Computed values

- single gas-phase pair of neutral Lu atoms, lowest electronic state found, relative to the separate atoms: scalar-relativistic PBE0 (remark: not checked against measurements) interaction energy ΔE$_{int}$ at 0.4 Å 9603.4 eV, interaction energy ΔE$_{int}$ at 0.45 Å 6631.4 eV, interaction energy ΔE$_{int}$ at 0.5 Å 4705.6 eV, interaction energy ΔE$_{int}$ at 0.6 Å 2416.2 eV, interaction energy ΔE$_{int}$ at 0.7 Å 1298.0 eV, interaction energy ΔE$_{int}$ at 0.8 Å 731.2 eV
- isolated neutral Lu–Ta atom pair, lowest electronic state found, relative to the separate atoms: scalar-relativistic ωB97M-V (remark: not checked against measurements) interaction energy ΔE$_{int}$ at 0.9 Å 431.4 eV, interaction energy ΔE$_{int}$ at 1 Å 255.6 eV
- isolated neutral Ta–Pb atom pair, lowest electronic state found, relative to the separate atoms: scalar-relativistic r2SCAN (remark: not checked against measurements) interaction energy ΔE$_{int}$ at 0.45 Å 7882.0 eV, interaction energy ΔE$_{int}$ at 0.5 Å 5494.9 eV, interaction energy ΔE$_{int}$ at 0.6 Å 2824.4 eV, interaction energy ΔE$_{int}$ at 0.7 Å 1569.2 eV, interaction energy ΔE$_{int}$ at 0.8 Å 912.0 eV, interaction energy ΔE$_{int}$ at 0.9 Å 549.8 eV
- an isolated pair of neutral Re and Os atoms, lowest electronic state found, relative to the separate atoms: scalar-relativistic PBE0 (remark: not checked against measurements) interaction energy ΔE$_{int}$ at 1 Å 283.9 eV